At the TM level, orthorhombic ordered Sn₀.₄Si₀.₆ (No. 74) (in the Ge₂Si₃ lattice) shows an electronic DOS in a window of about ±0.2 eV centered on the Fermi energy of 0.090 states/eV per atom.
At the r2SCAN+D3(BJ) level, monoclinic C₆H₈N₂O₂S (No. 14) (remark: doubtful: it includes the strain energy of another functional's geometry) shows a formation energy per atom of -0.32 eV atom⁻¹.
According to HSE06+D3(BJ), Hf3VTe8 (R-3m) (remark: doubtful) has a net magnetization of 0.12 Bohr magnetons per atom.
According to PBEsol+SOC, TiGa7 (Fm-3m) (+1% biaxial strain in the (001) plane) has an electronic DOS in a window of about ±0.2 eV centered on the Fermi energy of 0.536 states/eV per atom, a strain energy of 1.211 meV per atom and a mean biaxial stress (tension positive) of 1.100 GPa.
At the DFT (LDA) level, cubic Sn₃CdS₄ (No. 221) shows an electronic DOS in a window of about ±0.2 eV centered on the Fermi energy of 0.167 states/eV per atom.
According to DFT-PBEsol, monoclinic Ba₂LuWO₆ (No. 12) (in the Ca₂LuWO₆ lattice) has an electronic DOS in a window of about ±0.2 eV centered on the Fermi energy of 0.228 states/eV per atom.
According to SCAN, tetragonal calcium titanium trioxide (No. 140) (-2.25% uniaxial deformation along [001]) (remark: doubtful) has an electron effective mass m* of 0.78 m0.
At the vdW-DF3-opt1 level, orthorhombic VNiSi (No. 62) (+2.4% uniaxial deformation along [001]) shows an electronic DOS in a window of about ±0.4 eV centered on the Fermi energy of 0.766 states/eV per atom.
At the DFT-PBEsol level, orthorhombic Gd₂NiZn₃ (No. 25) (-0.75% uniaxial deformation along [010]) shows a net magnetization of 2.41 Bohr magnetons per atom.
At the hybrid DFT (HSE06) level, monoclinic Ag₃Rh₃Ir₆Al₄ (No. 8) (P = 2 GPa) shows an electronic DOS in a window of about ±0.4 eV centered on the Fermi energy of 0.575 states/eV per atom.
At the DFT (LDA) level, cubic TaIrCo₄ (No. 216) ((001) plane strained biaxially by +1.5%, remaining dimensions unchanged) shows an electronic DOS in a window of about ±0.2 eV centered on the Fermi energy of 1.785 states/eV per atom, an electron spin polarization in an energy window around EF of -50.70 % and a largest single-site spin moment (m_max) of 1.004 μB.
At the DFT-PBEsol level, monoclinic Ce₃Co₂Zn₂ (No. 12) (P = 9 GPa) shows an electronic DOS in a window of about ±0.2 eV centered on the Fermi energy of 1.448 states/eV per atom.
According to DFT-PBEsol, orthorhombic Cu₄AgGa (No. 65) has a lowest zone-center optical phonon frequency (negative if imaginary) of -52.99 cm^-1.
According to r2SCAN+rVV10, montroydite (mercury monoxide) has a hole conductivity effective mass (directional harmonic mean) of 1.221 m0.
At the DFT (r2SCAN) level, tetragonal cerium disilicide (No. 141) shows a volume per atom of 19.7 Å^3/atom.
According to hybrid DFT (HSE06), triclinic Al₄B₂N₂As₃P (No. 1) (P = 10 GPa) has a volume per atom of 13.8 Å^3/atom.
According to DFT (LDA), B2 RhFe (Pm-3m) (on the lattice of RhGa) has a net magnetization of 2.06 Bohr magnetons per atom. Experimentally, unstrained RhFe (CsCl-type, Pm-3m) has a saturation moment per atom of 1.85 μB (polycrystal, 52.0 at.% Rh; high-temperature ferromagnetic phase, extrapolated to 0 K, magnetization).
According to DFT-PBEsol, monoclinic Ca₂CuF₈ (No. 12) has a volume per atom of 12.9 Å^3/atom.
According to GW (G0W0 from r2SCAN), CaSnSb2O8 (Cmmm) has a calculated band gap of 2.81 eV.
According to DFT (r2SCAN), trigonal Ca₂MnS₃ (No. 164) (remark: not the ground state) has a bulk modulus B of 69 GPa.
According to rMS-RPBEl, Au2InSb (P4/mmm) has a formation energy per atom of -0.14 eV atom⁻¹.
At the hybrid DFT (HSE06) level, rhombohedral ordered In₀.₅Al₁.₅NAs (No. 160) shows a calculated band gap of 0.00 eV.
According to hybrid DFT (HSE06), AuScBrI3 (P1) has a calculated band gap of 2.96 eV.
At the hybrid DFT (HSE06) level, RbNa2MnO4 (I-4) shows a volume per atom of 17.1 Å^3/atom.
At the DFT (r2SCAN) level, CsKIn2F6 (R3) (+1.6% biaxial strain in the (10-10) plane) shows a volume per atom of 19.9 Å^3/atom.
At the DFT-PBEsol level, orthorhombic LaCu₂BiO₂Se₂ (No. 35) shows an electron effective mass m* of 0.47 m0.
At the HISS level, triclinic C₁₂H₁₄Cl₂N₂O₈ (No. 2) shows a calculated band gap of 5.32 eV.
At the BEEF-vdW level, hexagonal MnPtAl (No. 194) shows a net magnetization of 1.25 Bohr magnetons per atom.
At the DFT (LDA) level, tetragonal Cr₈Pt (No. 139) (remark: doubtful: it includes the strain energy of another functional's geometry) shows a formation energy per atom of 0.08 eV atom⁻¹.
According to PET-MAD-S 1.6 (machine-learned potential), MgGaScSe2STe (P1) has a shear modulus (VRH average) of 13.93 GPa, a Young's modulus E in the Hill approximation of 36.45 GPa, a polycrystalline Poisson's ratio ν (Hill average) of 0.308, a longitudinal wave speed cL in a polycrystal of 3.616 km/s, a polycrystalline transverse sound velocity of 1.904 km/s and a Debye temperature (elastic) of 208.3 K.
According to DFT (r2SCAN), orthorhombic Co₂RuNiCu₃ (No. 38) (remark: doubtful) has a formation energy per atom of 0.13 eV atom⁻¹.
At the DFT-PBEsol level, trigonal ordered PbGe₀.₂₅Si₁.₇₅ (No. 156) (P = 8 GPa) (remark: doubtful: it relaxed to a cell whose proportions differ from the given one's by over 8%) shows a volume per atom of 22.4 Å^3/atom.